{"formula": "loss of one H atom from adsorbed CH2CH(C)O to the Mo(111) surface, leaving CHCH(C)O* and H*", "xc": "rev-vdW-DF2", "remark": "this method missed its lab check", "activation barrier from the adsorbed reactant [eV]": 0.63}
{"formula": "Ti(NH3)Br* → Ti(NH2)Br* + H* on N/Ti-terminated TiN(100)", "xc": "optB88-vdW//rev-vdW-DF2", "remark": "the same calculation in rev-vdW-DF2 missed its lab check", "activation barrier from the adsorbed reactant [eV]": 0.45}
{"formula": "reaction Si2* → 2 Si* on Al-terminated γ-TiAl(110)", "xc": "optB88-vdW//rev-vdW-DF2", "remark": "the same calculation in rev-vdW-DF2 missed its lab check; the saddle has no imaginary mode on a rigid slab", "activation barrier from the adsorbed reactant [eV]": 0.52}
{"formula": "formation of 2 O* from surface-bound O2 on the (111) facet of Rh with 1.3 Cp rings per nm² already adsorbed", "case": "supercell area of 1.57 nm²", "xc": "optB88-vdW//rev-vdW-DF2", "remark": "the same calculation in rev-vdW-DF2 missed its lab check on clean surfaces' barriers", "activation barrier from the adsorbed reactant [eV]": 0.05, "reverse activation barrier from the separately adsorbed products [eV]": 2.64}
{"formula": "reaction Ni(tmeda)* → Ni* + tmeda* on Ni(111)", "case": "tmeda: tetramethylethylenediamine", "xc": "optB88-vdW//rev-vdW-DF2", "remark": "the same calculation in rev-vdW-DF2 missed its lab check; DFT didn't follow the whole path", "activation barrier from the adsorbed reactant [eV]": 1.58}
{"formula": "the reaction C2H6* → C2H5* + H* on Hf/N-terminated HfN(100)", "xc": "RPBE//rev-vdW-DF2", "remark": "the program warned about an electronic state; the reactant is unbound in this method, so this means little", "activation barrier from the adsorbed reactant [eV]": 1.52}
{"formula": "reaction Al(dmap)Cl2* → AlCl2* + dmap* on Al/Ni-terminated NiAl(110)", "case": "dmap: 1-dimethylamino-2-propoxide", "xc": "r2SCAN+rVV10//rev-vdW-DF2", "remark": "the same calculation in rev-vdW-DF2 missed its lab check; an adsorbate has partly split; DFT didn't follow the whole path", "activation barrier from the adsorbed reactant [eV]": 1.28}
{"formula": "loss of one H atom from adsorbed CCHCHO to the Cu(111) surface, leaving CCHCO* and H*", "xc": "r2SCAN+rVV10//rev-vdW-DF2", "remark": "the same calculation in rev-vdW-DF2 missed its lab check", "activation barrier from the adsorbed reactant [eV]": 1.10}
{"formula": "elementary step SiF2I* + * → SiF2* + I* on C54-TiSi2(111) with Si termination", "xc": "RPBE//rev-vdW-DF2", "activation barrier from the adsorbed reactant [eV]": 0.07}
{"formula": "reaction Ni(tmeda)Cl2* → NiCl2* + tmeda* on Si-terminated NiSi2(111)", "case": "tmeda: tetramethylethylenediamine", "xc": "r2SCAN+rVV10//rev-vdW-DF2", "remark": "the same calculation in rev-vdW-DF2 missed its lab check; may be bound too weakly, as this method favours another spin; the path may rise further; a lower path, on which other bonds change too, may exist; it probably has a faster way to split; only an estimate, as no saddle converged", "activation barrier from the adsorbed reactant [eV]": 0.93, "energy of the transition state relative to the gas-phase reactant [eV]": -0.43}
{"formula": "the reaction Ir(acac)3* → Ir(CH3C(O)CHC(CH2)O)(acac)2* + H* on Al/Ir-terminated IrAl(110)", "case": "acac: acetylacetonate", "xc": "RPBE//rev-vdW-DF2", "remark": "the reactant is unbound in this method, so this means little", "activation barrier from the adsorbed reactant [eV]": 0.40}
{"formula": "decomposition of the OH adsorbate to H and O adatoms on silicon-terminated CoSi2(111)", "xc": "optB88-vdW//rev-vdW-DF2", "remark": "the same calculation in rev-vdW-DF2 missed its lab check", "activation barrier from the adsorbed reactant [eV]": 0.99}